Simulation summary

| compound | case | functional | remark | result |
|---|---|---|---|---|
| gas-phase dissociative electron attachment e⁻ + SiH(NMe2) → Si(NMe2) + H⁻ | - | PBE0-D3(BJ)//ωB97X-D3(BJ) | not checked against measurements | thermochemical threshold energy at 0 K 2.46 eV |
| antipolar o-HfO₂ (001) film (Pbca, freestanding, 5 cation layers thick) | orientation given in the axes of a 10.0 × 5.2 × 5.0 Å cell, both faces clean | PBEsol on r2SCAN+rVV10 geometries | not checked against measurements | surface energy (mean of both faces) 1.77 J/m²; energy relative to the bulk monoclinic (P21/c) phase 618.5 meV per cation; energy of the crystal that it was cut from relative to the bulk monoclinic (P21/c) phase 42.3 meV per cation; magnitude of the difference between its faces' vacuum levels 0.00 eV |